Simulation summary

Compound, Symmetry, System, Functional, Remark, N(E) within ~0.4 eV of E_F [states/eV per atom]
YAl6, "P4/nbm, tetragonal", "substitutional Sr on the Y site (SrY), 1 in 4", DFT-r2SCAN, -, 0.275
Al3BN2P2, P3m1, "neutral H interstitial, 32-atom cell", r²SCAN-L, -, 0.057
Sn2SiGe3, "Pmm2, orthorhombic", "substitutional Bi on the Ge site (BiGe) (next to 2 Ge and 2 Si), 1 in 12", DFT-HSE06, -, 0.166
ZrTiPd, P4/nmm, "Hf substituting for Zr, 1 in 8", DFT-r2SCAN, -, 0.753
SrPt6Ga4, "P-6m2, hexagonal", "substitutional Hg on the Ga site (HgGa) (9-fold site), 1 in 12", vdW-DF-cx, -, 0.341
Ti4Nb3, P21/m, "neutral Nb vacancy (site 2 of 3), 28-atom cell", AM05, -, 1.508
La2CuZn4Al3, "P-4m2, tetragonal", "neutral La antisite on the Zn site (LaZn) (site 3 of 3), 30-atom cell", HSE12, -, 0.329
Cr, Pm-3n, -, r²SCAN+SOC, -, 0.704
Zr8SeS3, Imm2, -, DFT-r2SCAN, "doubtful: the average over energy may be far from the value at the Fermi level itself, and can even change the other way", 0.507
YRh3Sn2, "P6mm, hexagonal", "substitutional Sb on the Sn site (SbSn), 1 in 12", DFT-PBEsol, -, 0.325
La2Au4GaSi3, C222, -, DFT-PBEsol, -, 0.360
Ba2Pt3, C2/c, -, DFT-HSE06, -, 0.259